1. H_i in low-density a-InGaZnO4 (ρ = 5.53 g/cm³), 168-atom model no. 2: HSE06 (relaxed in HSE06) + transition-state theory with r2SCAN prefactors (remark: a learned potential made the glass; the activation energy is too high, to judge by measurements) common logarithm of the defect's diffusion coefficient in cm² s⁻¹, charge state +1, 100 °C -19.4, common logarithm of the defect's diffusion coefficient in cm² s⁻¹, charge state +1, 200 °C -15.5, common logarithm of the defect's diffusion coefficient in cm² s⁻¹, charge state +1, 300 °C -13.0, common logarithm of the defect's diffusion coefficient in cm² s⁻¹, charge state +1, 400 °C -11.3